| compound | symmetry | system | method | remark | result | experiment |
|---|---|---|---|---|---|---|
| orthorhombic MgCl2 | Pna2_1 | - | PBEsol | - | heat of formation -1.81 eV/atom | MgCl2 (hexagonal, R-3m): formation enthalpy = -641.3 kJ/mol (298 K) |
| Ga3Al2Sb5 | R3m | (11-20) surface, 4.3 Å film | PBEsol | - | surface energy γ 0.49 J m-2 | - |
| trigonal GaAl2Sb3 | P3m1 | (11-20)-oriented surface, 8.8-Å-thick slab | HSE06@PBE | - | computed bandgap energy 1.29 eV | - |
| monoclinic Cd6Zn3HgSe2Te8 | C2 | - | r²SCAN | - | mean separation ⟨d⟩ between mercury and its 4 closest neighbors 2.834 Å; mean separation ⟨d⟩ between zinc and its 4 closest neighbors 2.665 Å | - |
| orthorhombic Hf2TiN3 | Immm | (001)-oriented surface, 9.4-Å-thick slab | PBEsol | - | WF 3.49 eV | - |
| tetragonal Hf2Si2PI | P4mm | - | MS2 | - | electronic DOS in a window of about ±0.4 eV centered on the Fermi energy 0.272 states/eV per atom | - |
| monoclinic AlIn7P6As2 | C2 | - | PBE | - | heat of formation -0.28 eV/atom | - |
| tetragonal CrTiN2 | P4/mmm | (110)-oriented surface, 6.2-Å-thick slab | PBEsol | - | magnetic moment 0.68 Bohr magnetons per atom | - |
| LiCl | P63mc | (11-20) surface, 5.9 Å film | PBE+D3(BJ) | - | E_vac − E_VBM 7.43 eV | - |
| In2Ga2SbP3 | Cmm2 | - | PET-OMat-S (machine-learned potential) | - | bulk modulus 57 GPa | - |
| Ni2GeSi | P21/m | - | PBE | - | electronic DOS in a window of about ±0.4 eV centered on the Fermi energy 0.295 states/eV per atom | - |
| rhombohedral Fe2Ni2AsP | R-3m | (11-20)-oriented surface, 7.4-Å-thick slab | PBEsol | - | magnetic moment 0.46 Bohr magnetons per atom | - |
| galena (PbS) | - | (110)-oriented surface, 8.3-Å-thick slab | PBE | doubtful: it includes the strain energy of another functional's geometry | surface energy γ 0.34 J m-2 | - |
| SrCaMg4 | P63mc | - | r²SCAN | doubtful | electronic DOS in a window of about ±0.4 eV centered on the Fermi energy 0.689 states/eV per atom | - |
| cristobalite-type GeO2 | P4_12_12 | (001)-oriented surface, 10.8-Å-thick slab | r²SCAN | - | E_vac − E_VBM 8.35 eV | - |
| trigonal BiTeI | P3m1 | 2D sheet, 2 monolayers | PBE+D3(BJ) | doubtful | electron affinity 3.86 eV | - |
| trigonal Au5CuSn6 | P-3m1 | - | PET-OMAD-S (machine-learned potential) | - | cell volume per atom 21.7 A^3/atom | - |
| monoclinic Pb2Bi2Te5 | Cm | (010)-oriented surface, 9.5-Å-thick slab | PBEsol | - | surface energy γ 0.26 J m-2 | - |
| PbSeO3 | P21/m | (001) surface, 12.8 Å film | PBE | - | computed bandgap energy 3.31 eV | bulk PbSeO3 (P21/m): band gap = 3.17 eV |
| chalcopyrite MgSiN2 | - | (110)-oriented surface, 9.8-Å-thick slab | PW91 | - | electron affinity 2.75 eV | - |
| monoclinic Ge2BiSbTe5 | Cm | (010)-oriented surface, 12.3-Å-thick slab | RPBE | - | E_vac − E_VBM 4.58 eV | - |
| cubic YTh3 | Pm-3m | (111)-oriented surface, 8.6-Å-thick slab | r²SCAN+D3(BJ) | - | surface energy γ 1.23 J m-2 | - |
| trigonal Sn2PtS4Se2 | P3m1 | - | PBE+D3(BJ) | - | bulk modulus 41 GPa | - |
| orthorhombic CoB | Pnma | (001)-oriented surface, 7.8-Å-thick slab | PBEsol | - | WF 5.19 eV | - |
| B1 YN | - | (110)-oriented surface, 5.1-Å-thick slab | PBEsol | - | surface energy γ 2.69 J m-2 | - |
| tetragonal WSi2 | I4/mmm | - | WC | - | electronic DOS in a window of about ±0.4 eV centered on the Fermi energy 0.131 states/eV per atom | - |
| Cd2SeTe | R3m | Sb substituting for Cd (next to 3 Se and 1 Te), 1 in 14 | PBE+D4 | - | computed maximum bandgap in the neighbourhood of the Fermi energy 0.826 eV; computed HOMO-LUMO gap 0.000 eV | - |
| V2MoO8 | - | 2D sheet | r²SCAN+D3(BJ) | doubtful | electron affinity 7.15 eV | - |
| monoclinic Co2SbAsS2 | P2_1 | (001)-oriented surface, 17.2-Å-thick slab | PW91 | doubtful: it includes the strain energy of another functional's geometry | surface energy γ 0.85 J m-2 | - |
| orthorhombic Al3As2Sb | Imm2 | (010)-oriented surface, 6.2-Å-thick slab | revTPSS | - | WF 4.91 eV | - |
| trigonal Al3PAsSb | P3m1 | Si_Al (next to 3 As and 1 Sb), x_Si = 8.33% | HSE06 | doubtful | M_tot per cell 0.500 μB; maximum local spin moment 0.008 μB | - |
| GeSb | P63/mmc | - | PBE | - | cell volume per atom 24.9 A^3/atom | - |